Simulation summary

Compound  Space group  System  Theory  Result
ordered Sc$_{0.6}$In$_{0.4}$N  I4/mmm  +1.5% biaxial strain in the (110) plane, other dimensions held  GGA-PBEsol  E$_{strained}$ − E$_{unstrained}$ 6.941 meV per atom; average in-plane stress (σ$_{xx}$ + σ$_{yy}$)/2 (tensile > 0) 6.342 GPa
molybdenum diselenide (MoSe$_2$)  -  isolated sheet, +1.5% biaxial strain in its plane  PET-MAD-S 1.6 (machine-learned potential)  E$_{strained}$ − E$_{unstrained}$ 5.049 meV per atom; mean normal membrane stress (tension positive) 1.625 N/m
ordered PbHf$_{0.5}$Ti$_{0.5}$O$_3$  Fm$\bar{3}$m  -2.4% uniaxial strain along [110]  SevenNet-0 (machine-learned potential)  E$_{strained}$ − E$_{unstrained}$ 4.211 meV per atom; uniaxial normal stress (compression negative) -4.409 GPa
Nb4AsP3  C2  +0.8% biaxial strain in the (001) plane  GGA-PBEsol  E$_{strained}$ − E$_{unstrained}$ 2.656 meV per atom; average in-plane stress (σ$_{xx}$ + σ$_{yy}$)/2 (tensile > 0) 3.457 GPa
mercuric bromide (HgBr$_2$)  P4$_2$/nmc  -1% biaxial strain in the (001) plane  r2SCAN+D3(BJ)  E$_{strained}$ − E$_{unstrained}$ 0.350 meV per atom; average in-plane stress (σ$_{xx}$ + σ$_{yy}$)/2 (tensile > 0) -0.160 GPa
tetragonal perovskite barium titanate  -  -2% biaxial strain in the (001) plane  GGA-PBEsol  E$_{strained}$ − E$_{unstrained}$ 9.981 meV per atom; average in-plane stress (σ$_{xx}$ + σ$_{yy}$)/2 (tensile > 0) -6.161 GPa
titanium aluminum nitride (Ti$_3$AlN)  Pm$\bar{3}$m  +0.75% biaxial strain in the (001) plane  GGA-PBEsol  E$_{strained}$ − E$_{unstrained}$ 0.479 meV per atom; average in-plane stress (σ$_{xx}$ + σ$_{yy}$)/2 (tensile > 0) 1.285 GPa
ordered Sn$_{0.5}$GeSi$_{1.5}$N$_4$  Pm  +2% uniaxial strain along [010], other dimensions held  GGA-PBE  E$_{strained}$ − E$_{unstrained}$ 5.566 meV per atom; uniaxial normal stress (compression negative) 7.419 GPa
intermetallic Fe$_2$Co  Fmmm  +1.5% biaxial strain in the (010) plane, other dimensions held  MEAM (force field)  E$_{strained}$ − E$_{unstrained}$ 7.398 meV per atom; average in-plane stress (σ$_{xx}$ + σ$_{yy}$)/2 (tensile > 0) 6.581 GPa
ordered Hf$_{0.5}$Zr$_{0.5}$N  P$\bar{6}$m2  +1.5% biaxial strain in the (10-10) plane  PET-OMat-S (machine-learned potential)  E$_{strained}$ − E$_{unstrained}$ 8.015 meV per atom; average in-plane stress (σ$_{xx}$ + σ$_{yy}$)/2 (tensile > 0) 7.184 GPa
SnO  -  sheet, +0.5% biaxial strain in its plane  LDA  E$_{strained}$ − E$_{unstrained}$ 0.144 meV per atom; mean normal membrane stress (tension positive) 0.249 N/m
ordered Sn$_{0.1}$Si$_{0.4}$Ge$_{0.5}$  Cm  +4.5% uniaxial strain along [001], other dimensions held  SevenNet-l3i5 (machine-learned potential)  E$_{strained}$ − E$_{unstrained}$ 16.00 meV per atom; uniaxial normal stress (compression negative) 4.746 GPa